Compound, Space group, Case, Method, Remark, Result
monoclinic Lu2MgO6Ti, P2_1/c, "Fe_Ti, substitution level 1/4", GGA-PBEsol, -, net magnetic moment of the simulation cell (spin only) 2 μ_B; maximum spin magnetic moment on a single atom 1.645 μ_B
monoclinic FePS, P2_1/c, "Si_P, x_Si = 25%", LDA, doubtful, net magnetic moment of the simulation cell (spin only) 0.477 μ_B; maximum spin magnetic moment on a single atom 0.230 μ_B
rhombohedral As6Ga5In2P, R3m, "V_In^{×} (site 2 of 2), periodic cell with 42 atoms", r2SCANh, doubtful, net magnetic moment of the simulation cell (spin only) 1 μ_B
gamma-GeMg2O4, -, "Cu_Ge, x_Cu = 12.5%", GGA-PBEsol, -, net magnetic moment of the simulation cell (spin only) 3 μ_B; maximum spin magnetic moment on a single atom 1.017 μ_B